Simulation summary

With HSE06, we obtain for spinel ZnGa2O4 (Fd-3m) (+3% uniaxial strain along [110]) a calculated min. direct gap of 4.370 eV, a strain energy E$_s$ of 6.695 meV atom⁻¹ and a σ (uniaxial, tension positive) of 6.841 GPa.